compound; case; method; remark; harmonic vibrational wavenumber ν̃ [1/cm]
α-cristobalite SiO2(101) with 4.9 single silanols per nm²; band of the C-H stretch of CH3 bonded to N (one mode per cell) at the reacting site after the step O-H* + HfCp(NMe2)3 → O-Hf(NMe2)3* + CpH, 1.6 nm² cell; rev-vdW-DF2; "such values missed their lab check in r2SCAN+rVV10; the product may have lower forms"; 3057